DFT results

Q: What does HSE give for CdBeBr4 (P-42c, no. 112)?
A: The ΔHf is -1.07 eV atom⁻¹.

Task: estimate the r²SCAN result for Rb2TlGaTe4 (C2/c, no. 15).
Answer: ΔHf -0.77 eV atom⁻¹

Q: What does GGA-PBE give for NaLi2Si (F-43m)?
A: The ΔHf is 0.02 eV atom⁻¹.

Q: What does r²SCANh give for KLiZnCl4 (P2, no. 3)?
A: The ΔHf is -1.86 eV atom⁻¹.

Q: What does HSE give for LiMoF4 (Cmmm)?
A: The ΔHf is -2.70 eV atom⁻¹.

Q: What does r²SCAN give for VRe3B2 (Fmm2, no. 42)?
A: The ΔHf is -0.42 eV atom⁻¹.

Task: estimate the r²SCAN result for Co3Zn5Ga4 (P4/mmm, no. 123).
Answer: ΔHf -0.03 eV atom⁻¹

Task: estimate the PBE+U result for LiCoMnO4 (Imma, no. 74).
Answer: ΔHf -1.78 eV atom⁻¹

Q: What does GGA-PBE give for YRuB3 (Cmcm, no. 63) (no spin)?
A: The ΔHf is -0.41 eV atom⁻¹.

Task: estimate the r²SCAN+U result for CaMn2O5 (Cmcm, no. 63).
Answer: ΔHf -2.24 eV atom⁻¹

Task: estimate the HSE result for AgPbO2Cl (Cmcm, no. 63).
Answer: ΔHf -0.47 eV atom⁻¹

Task: estimate the HSEsol result for TlCd2Cl5 (P-3m1).
Answer: ΔHf -1.16 eV atom⁻¹